Formula	Theory	Remark	Result
3C-SiC (110) covered by VSi$_2$	r2SCAN with HSE06 band edges	this method failed its lab check	Schottky barrier Φ$_n$ 0.61 eV; Schottky barrier Φ$_p$ 1.61 eV
I4/mmm SrO2(001) on Cc Cu2SiS3(010)	r2SCAN+rVV10 with HSE06 band edges	-	band offset VBM(SrO$_2$) − VBM(Cu$_2$SiS$_3$) -0.13 eV; band offset CBM(SrO$_2$) − CBM(Cu$_2$SiS$_3$) 2.07 eV
Cu (111) bonded to BeO (10$\bar{1}$0)	r2SCAN+rVV10	this method failed a lab check: a work of adhesion's change between two substrates	W$_{sep}$ 0.68 J/m2; effective work of adhesion min(W$_{sep}$, 2γ_metal) 0.68 J/m2; contact angle θ 129 degrees
Si (111) covered by ZrGa$_2$	r2SCAN	-	energy per unit interface area 0.70 J/m2
GaN/Al$_x$Ga$_{1-x}$N (x = 0.5625) heterojunction, strained to Al$_{0.8125}$Ga$_{0.1875}$N (0001)	HSE06 with spin–orbit coupling	-	band offset CBM(Al$_{0.5625}$Ga$_{0.4375}$N) − CBM(GaN) 0.681 eV; calculated band gap of GaN 3.314 eV; calculated band gap of Al$_{0.5625}$Ga$_{0.4375}$N 4.514 eV
Pb3Ir on amorphous ZrO2	r2SCAN	a learned potential made the glass	work function Φ of the detached electrode 3.867 eV; unrelaxed W$_{sep}$ 0.216 J/m2
cubic RuAl (111)/trigonal Ge$_2$As$_2$Te$_5$ (0001)	r2SCAN+rVV10	-	shortest nearest-neighbor distance across the interface 2.58 angstrom; dipole-induced potential shift at the interface -0.08 eV
cubic BaO (100) on hexagonal WSe$_2$ (0001)	r2SCAN+rVV10 with HSE06 band edges	-	band offset VBM(BaO) − VBM(WSe$_2$) 0.22 eV; band offset CBM(BaO) − CBM(WSe$_2$) 2.03 eV